First-principles data

compound  space group  system  theory  remark  result
BuOH adsorbed on hydroxylated monoclinic ZrO2(-111), with 4.5 bridging OH per nm²  -  molecular adsorption, coverage 0.75 nm⁻²  RPBE-D3//r2SCAN+rVV10  not checked against measurements; a bond of the surface opens  adsorption energy, defined as E(adsorbate/surface) − E(surface) − E(free adsorbate) -1.28 eV
LaRhSi<sub>3</sub>  I4mm  r2SCAN-relaxed structure  LAK  -  ρ₀λ product along a (constant mean free path approximation) 16.6 ×10⁻¹⁶ Ω m²; product of bulk resistivity and electron mean free path for current along c, with constant mean free path 18.2 ×10⁻¹⁶ Ω m²; resistivity-mean free path product ρλ in the constant-λ approximation (from the orientationally averaged conductivity) 17.1 ×10⁻¹⁶ Ω m²
pristine (110) facet of Mo  -  ordered monolayer of the amine C4H11N (R-NH2 → RNH2*, R = butyl), surface density 4.09 molecules per nm², 2 in each cell  rev-vdW-DF2  this kind of calculation missed its lab check  monolayer height, measured from the uncoated surface's highest atom to the molecules' highest atom with H omitted 5.9 Å
amorphous InGaZnO_x (In/Ga/Zn molar ratio 2/1/1)  -  O atom (bonded to 2 In and 1 Ga; 3.60 Å from the defect) at an O vacancy holding one H (charge -1; as H on metal; the missing O was bonded to 2 In and 1 Ga; nearest metals Ga at 1.5 Å, In at 1.7 Å, In at 2.3 Å, Ga at 3.8 Å and In at 3.9 Å)  HSE06 on r2SCAN geometries  such values missed their lab check; a learned potential made the glass; metals trap two of the electrons, and in HSE06 such forms are almost never as stable as charge +1  ¹⁷O quadrupole coupling C_Q (eQV_zz/h) 3.94 MHz
parallel bilayer of Bi2Se3 on InSe in AbbA BcAbC stacking  -  stacking sequence read from the bottom up, capital letters denote anions, lattice-matched by strain  HSE06 on r2SCAN+rVV10 geometries  not checked against measurements  calculated bandgap energy 1.29 eV
amorphous InGaZnO_x (In/Ga/Zn molar ratio 2/1/2)  -  O atom (bonded to 2 Ga and 1 Zn; 2.79 Å from the defect) at an O vacancy holding one H (charge -1; as H on metal; the missing O was bonded to 1 In, 1 Ga and 2 Zn; nearest metals Ga at 1.5 Å, In at 1.9 Å, Zn at 2.2 Å, In at 3.0 Å and In at 3.6 Å)  HSE06 on r2SCAN geometries  such values missed their lab check; a learned potential made the glass; metals trap two of the electrons, and in HSE06 such forms are almost never as stable as charge +1  ¹⁷O quadrupole coupling C_Q (eQV_zz/h) 5.17 MHz
Nb lattice-matched in-plane to an V(100) substrate  -  -  rev-vdW-DF2  the same calculation in r2SCAN+rVV10 missed its lab check on wetting  energy change per atom on transferring metal from its unstrained bulk to monolayer 1 (negative when it wets) -0.09 eV; per-atom energy of added monolayer 2 with the unstrained bulk metal as zero 0.43 eV; per-atom energy of added monolayer 3 with the unstrained bulk metal as zero 0.18 eV; change in surface energy on adding the first monolayer, relative to the bulk metal -0.16 J/m2
planar-constrained hexagonal h-Al<sub>0.83</sub>Sc<sub>0.17</sub>N with 16.7% of the cations replaced by La  -  zero external stress, random alloy modelled by one Al<sub>32</sub>Sc<sub>8</sub>La<sub>8</sub>N<sub>48</sub> SQS  LDA  the same calculation in HSE06 missed its lab check  calculated bandgap energy (counting any defect levels) 1.41 eV
wurtzite Ga0.75Sc0.25N with Al on 16.7% of the cation sites  -  stress-free, one quasi-random Ga28Sc12Al8N48 cell  PBEsol  not checked against measurements  kt2 (electromechanical coupling) 8.7 %
diamond cubic Si  Fd-3m  Zn on Si's site next to a vacancy of Si, charge -1, spin 1/2, about Cs symmetry  DD-PBE0 on HSE06 geometries  -  net spin magnetization summed over all Si sites 0.99 electrons; net spin magnetization summed over all Zn sites 0.01 electrons
the gas-phase dissociative electron attachment e⁻ + GeMe3(vinyl) → GeMe3⁻ + C2H3  -  -  r2SCAN-D4//ωB97X-D3(BJ)  not checked against measurements  0 K thermochemical threshold energy 2.37 eV
Si<sub>3</sub>N<sub>4</sub> on the polar planes of Al<sub>0.25</sub>Ga<sub>0.75</sub>N  -  N vacancy (charge +2; spin moment 1 μB; 1.8 Å into the amorphous Si3N4 from the interface at the N face (000-1) of Al0.25Ga0.75N; nearest its centre are Si at 1.8 Å, N at 2.7 Å and N at 2.8 Å) in a stack  PBEsol on HSE06 geometries  atoms' shifts narrowly missed their lab check; one small model of the interface  defect-induced Si 2p core-level binding-energy shift without final-state effects, for an individual atom 1.8 Å from the defect centre 0.33 eV; defect-induced N 1s core-level binding-energy shift without final-state effects, for an individual atom 2.7 Å from the defect centre 1.13 eV; initial-state ΔBE(N 1s) due to the defect (single atom, lower ΔBE of 2 site types 2.8 Å from defect center) 0.64 eV; initial-state N 1s BE shift due to the defect for the atom with the higher of 2 distinct values 2.8 Å from its center 0.70 eV; defect-induced Si 2p core-level binding-energy shift without final-state effects, for an individual atom 2.8 Å from the defect centre 1.48 eV; defect-induced N 1s core-level binding-energy shift without final-state effects, for an individual atom 3.0 Å from the defect centre 0.91 eV